Computed values

Within r2SCAN-L, cubic Cu3MgO4 (#221) is found to have a V/N of 9.3 Å³ per atom.
monoclinic Be4NaP3 (#12) was studied in MACE-MPA-0 (machine-learned potential), where its V/N equals 14.3 Å³ per atom.